initially bare amorphous HfO2, after replacing 2.5 O per nm² by S, 1.20 nm² cell
functional: r²SCAN+rVV10
remark: a rebuilt layer, which a real surface needn't reach; from a provisional projection; one patch of a glass that a learned potential made
arithmetic mean of the S-Hf ICOHP over added S atoms bonded to 3 Hf: -3.61 eV
avg. S-Hf bond order from ICOBI, added S on 3 Hf: 0.62